First-principles data

CH3C(C)CHC(C)CH3(a) → CH3C(C)CH(a) + CH3CC(a) on nitrogen-precovered ruthenium (0001) at 3.9 N nm⁻² (simulation cell of 1.02 nm² in the surface plane) was studied in r²SCAN+rVV10//rev-vdW-DF2 (remark: not checked against measurements; the layer rearranges into a higher form than its reference, and a lower one may exist; the search may have missed a lower arrangement of the layer), where its reaction energy (each species adsorbed separately) equals 0.77 eV.
Within RPBE//rev-vdW-DF2, CHCO(ads) → CHC(ads) + O(ads) on the Mo(111) surface (remark: not checked against measurements) is found to have a reaction energy (each species adsorbed separately) of -0.86 eV.